Simulation summary

[GFN1-xTB (tight binding)] 3R-MoSSe (R3m) (remark: doubtful: it relaxed to a cell whose proportions differ from the given one's by over 8%): shear modulus (Hill average) = 28.34 GPa, Young's modulus (Hill average) = 71.55 GPa, elastic constant C11 = 140.2 GPa, elastic constant C12 = 35.53 GPa, elastic constant C13 = 10.92 GPa
[PBEsol] ordered Ga0.25In0.25Al0.5N (P4/mmm): shear modulus (Hill average) = 148.2 GPa, Young's modulus (Hill average) = 363.2 GPa, elastic constant C11 = 460.8 GPa, elastic constant C12 = 52.05 GPa, elastic constant C13 = 153.4 GPa
[MACE-MPA-0 (machine-learned potential)] PtRu5 (P-3m1): shear modulus (Hill average) = 184.9 GPa, Young's modulus (Hill average) = 461.5 GPa, elastic constant C11 = 603.2 GPa, elastic constant C12 = 187.1 GPa, elastic constant C13 = 144.5 GPa, elastic constant C33 = 590.2 GPa
[MACE-MPA-0 (machine-learned potential)] RuRhCo2 (P2/m): shear modulus (Hill average) = 54.41 GPa, Young's modulus (Hill average) = 150.9 GPa, Poisson's ratio (Hill average) = 0.387, longitudinal speed of sound in a polycrystal = 5.380 km/s, transverse speed of sound in a polycrystal = 2.308 km/s, elastic Debye temperature = 329.6 K
[r2SCAN] ZrAl3-type Pd3In (I4/mmm), started as I4/mmm (form 1): shear modulus (Hill average) = 53.16 GPa, Young's modulus (Hill average) = 143.7 GPa, elastic constant C11 = 213.5 GPa, elastic constant C12 = 121.3 GPa, elastic constant C13 = 146.6 GPa, elastic constant C33 = 197.2 GPa
[PBEsol] Al2TaSbO8 (Cm): shear modulus (Hill average) = 77.92 GPa, Young's modulus (Hill average) = 204.5 GPa, Poisson's ratio (Hill average) = 0.312, longitudinal speed of sound in a polycrystal = 7.090 km/s, transverse speed of sound in a polycrystal = 3.706 km/s
[PBEsol] In2AlPSb2 (I-4m2): shear modulus (Hill average) = 26.39 GPa, Young's modulus (Hill average) = 67.87 GPa, elastic constant C11 = 94.01 GPa, elastic constant C12 = 23.83 GPa, elastic constant C13 = 40.74 GPa
[PET-OMAD-S (machine-learned potential)] Ru4PbSi3 (R3): shear modulus (Hill average) = 75.95 GPa, Young's modulus (Hill average) = 199.7 GPa, elastic constant C11 = 297.8 GPa, elastic constant C12 = 134.4 GPa, elastic constant C13 = 122.2 GPa, elastic constant C33 = 266.7 GPa
[SevenNet-0 (machine-learned potential)] Fe5Ni3 (C222): shear modulus (Hill average) = 41.04 GPa, Young's modulus (Hill average) = 111.1 GPa, Poisson's ratio (Hill average) = 0.354, longitudinal speed of sound in a polycrystal = 4.670 km/s, transverse speed of sound in a polycrystal = 2.222 km/s, elastic Debye temperature = 330.9 K
[SevenNet-l3i5 (machine-learned potential)] CoCdO3 (C2/c): shear modulus (Hill average) = 16.57 GPa, Young's modulus (Hill average) = 47.48 GPa, Poisson's ratio (Hill average) = 0.432, longitudinal speed of sound in a polycrystal = 4.708 km/s, transverse speed of sound in a polycrystal = 1.626 km/s, elastic Debye temperature = 243.0 K
[SevenNet-l3i5 (machine-learned potential)] cubic PbHfO3 (Pm-3m), at 5 GPa: shear modulus (Hill average) = 87.68 GPa, Young's modulus (Hill average) = 227.4 GPa, elastic constant C11 = 355.2 GPa, elastic constant C12 = 102.4 GPa, elastic constant C44 = 68.39 GPa, Poisson's ratio (Hill average) = 0.297
[PET-MAD-S 1.6 (machine-learned potential)] ZnCd2F2Br4 (P4/mmm): shear modulus (Hill average) = 11.05 GPa, Young's modulus (Hill average) = 29.88 GPa, highest zone-centre vibration of the computed cell = 563.0 cm⁻¹, energy relative to the I4/mmm order = -28.63 meV/atom, Poisson's ratio (Hill average) = 0.352
[PET-OMat-S (machine-learned potential)] Ru2Ni2CuAl5 (P2/m): shear modulus (Hill average) = 86.28 GPa, Young's modulus (Hill average) = 220.1 GPa, Poisson's ratio (Hill average) = 0.275, longitudinal speed of sound in a polycrystal = 6.458 km/s, transverse speed of sound in a polycrystal = 3.597 km/s, elastic Debye temperature = 508.5 K
[rev-vdW-DF2] 1T-HfS2 (P-3m1): shear modulus (Hill average) = 28.48 GPa, Young's modulus (Hill average) = 69.36 GPa, elastic constant C11 = 148.5 GPa, elastic constant C12 = 27.78 GPa, elastic constant C13 = 10.08 GPa
[PBEsol] baddeleyite titanium dioxide: shear modulus (Hill average) = 102.2 GPa, Young's modulus (Hill average) = 261.4 GPa, Poisson's ratio (Hill average) = 0.279, longitudinal speed of sound in a polycrystal = 8.477 km/s, transverse speed of sound in a polycrystal = 4.697 km/s; vs measured: TiO2 (rutile, P42/mnm): shear modulus 112.04 GPa (single crystal, 298 K, Hill average from single-crystal constants, ultrasonic pulse), Poisson's ratio 0.28, longitudinal speed of sound 9.15 km/s (polycrystal), transverse speed of sound 5.15 km/s (polycrystal); TiO2 (tetragonal): Young's modulus 283 GPa
[PBEsol] beta-Ag2Te (P21/c): shear modulus (Hill average) = 18.22 GPa, Young's modulus (Hill average) = 50.33 GPa, Poisson's ratio (Hill average) = 0.381, longitudinal speed of sound in a polycrystal = 3.303 km/s, transverse speed of sound in a polycrystal = 1.446 km/s, elastic Debye temperature = 174.0 K; vs measured: Debye temperature 150 K (α, monoclinic, 80 K)
[LDA] Sb2SeTe2 (R3m): shear modulus (Hill average) = 28.70 GPa, Young's modulus (Hill average) = 71.49 GPa, elastic constant C11 = 91.76 GPa, elastic constant C12 = 25.96 GPa, elastic constant C13 = 32.47 GPa
[PET-OMAD-S (machine-learned potential)] ZrNb2RuSi4 (Pm): shear modulus (Hill average) = 86.89 GPa, Young's modulus (Hill average) = 223.8 GPa
[PET-OMat-S (machine-learned potential)] ordered Ba0.5Sr0.5WO3 (P4/mmm): shear modulus (Hill average) = 58.01 GPa, Young's modulus (Hill average) = 154.3 GPa, elastic constant C11 = 250.6 GPa, elastic constant C12 = 105.8 GPa, elastic constant C13 = 101.3 GPa, elastic constant C33 = 242.9 GPa
[PET-OMAD-S (machine-learned potential)] In3As2Sb (Cm): shear modulus (Hill average) = 22.73 GPa, Young's modulus (Hill average) = 58.94 GPa
[MACE-MPA-0 (machine-learned potential)] Co3Ni2Si10 (C2/m): shear modulus (Hill average) = 67.25 GPa, Young's modulus (Hill average) = 180.3 GPa, Poisson's ratio (Hill average) = 0.341, longitudinal speed of sound in a polycrystal = 7.575 km/s, transverse speed of sound in a polycrystal = 3.721 km/s, elastic Debye temperature = 527.6 K
[PBE] InAl2P3 (Imm2), on the lattice of InAl2As3: shear modulus (Hill average) = 37.78 GPa, Young's modulus (Hill average) = 87.54 GPa
[SevenNet-0 (machine-learned potential)] Ca6SnO8 (Fm-3m): shear modulus (Hill average) = 59.03 GPa, Young's modulus (Hill average) = 147.2 GPa, elastic constant C11 = 171.0 GPa, elastic constant C12 = 59.98 GPa, elastic constant C44 = 61.52 GPa, Poisson's ratio (Hill average) = 0.247
[r2SCAN] CdZn2O3 (P63mc): shear modulus (Hill average) = 28.90 GPa, Young's modulus (Hill average) = 80.66 GPa, elastic constant C11 = 165.3 GPa, elastic constant C12 = 103.2 GPa, elastic constant C13 = 103.7 GPa